When a vacancy of O next to a vacancy of O in cubic Y2O3 (space group Ia-3) (charge +1, spin 1/2, about C2 symmetry, nucleus: Y with 5 O at 2.21 to 2.29 Å, 4.15 Å from the atom with the most spin, mean of 2 alike) is calculated with r2SCAN on HSE06 geometries (remark: hardly checked against measurements for such a metal; the orbital term is left out, and may be large; the isotropic part lacks core polarization), the ⁸⁹Y isotropic hyperfine coupling constant is -18.6 MHz and the anisotropic ⁸⁹Y hyperfine parameter b (A∥ = a + 2b) is -3.35 MHz.